CaNiPN in P4/nmm, tetragonal by r2SCAN => distance between the nearest phosphorus and nitrogen atoms 1.64 Å, distance between the nearest nickel and phosphorus atoms 2.22 Å, distance between the nearest calcium and nitrogen atoms 2.37 Å
La2NiIr4Si3 in P-4m2, tetragonal by r2SCAN => unsigned on-site spin magnetic moment (Ni, w/ SOC) 0.45 Bohr magnetons
Ca6Ga5Al in Cmmm, orthorhombic by r2SCAN => plasma energy 5.90 eV, rms band velocity at the Fermi level 8.71 ×10⁵ m/s, bulk resistivity × electron mean free path 12.7 ×10⁻¹⁶ Ω m², minimum plasma frequency 5.67 eV, maximum plasma frequency 6.08 eV, resistivity scaling figure of merit ρλ for the best axis 12.0 ×10⁻¹⁶ Ω m²
Fe7Ti5O18 in P1, triclinic by r2SCAN+U => single-crystal elastic constant C45 8.4 GPa, single-crystal elastic constant C46 3.6 GPa, single-crystal elastic constant C56 3.2 GPa
Sc2Hf3ZrN6 in C2/m, monoclinic by r2SCAN => number of 2p electrons per nitrogen atom in filled states 4.2, occupied N 2p band center relative to the Fermi level -5.27 eV
HgCd4Se5 in R3m by r2SCAN+rVV10 => energy above the hull (EAH) 7 meV per atom, cohesive energy 2.58 eV atom⁻¹, calculated density 6.08 g/cm³, E_form (SOC) -0.626 eV atom⁻¹
C17H11AuClN5Pt in Cmc21, orthorhombic by r2SCAN+rVV10 => average QTAIM atomic volume of Pt 19.3 Å3, average QTAIM atomic volume of Au 26.3 Å3, average QTAIM atomic volume of C 11.3 Å3, average QTAIM atomic volume of N 13.8 Å3, average QTAIM atomic volume of H 6.3 Å3, average QTAIM atomic volume of Cl 32.7 Å3
ZrNiAu in I4mm, tetragonal by r2SCAN => Ni quadrupolar coupling magnitude 12.3 MHz, highest Ni NQR frequency 6.14 MHz
La5Te6 in C2/m, monoclinic by r2SCAN+rVV10 => single-crystal elastic constant C44 39.0 GPa, single-crystal elastic constant C55 39.8 GPa, single-crystal elastic constant C66 25.8 GPa, single-crystal elastic constant C15 -20.5 GPa, single-crystal elastic constant C25 17.9 GPa, single-crystal elastic constant C35 -1.1 GPa
FeNbSe3 in P21/m, monoclinic by r2SCAN+rVV10 => average Bader charge of Fe 0.62 e, average Bader charge of Nb 1.58 e, average Bader charge of Se -0.73 e
Rh7SnBi2Te2 in C2/m, monoclinic by r2SCAN => CIELAB lightness L* 83, CIELAB a* 1, b* coordinate in CIELAB colour space 1, colour coordinate C* (CIELAB) 2
LaCuZn in P-6m2 by r2SCAN => Cu quadrupolar coupling magnitude 41.6 MHz, highest Cu NQR frequency 20.8 MHz, Vzz at the Zn nucleus 8.30 ×10²¹ V/m², ηQ(Zn) 0.00, Zn quadrupolar coupling magnitude 24.5 MHz, highest Zn NQR frequency 7.34 MHz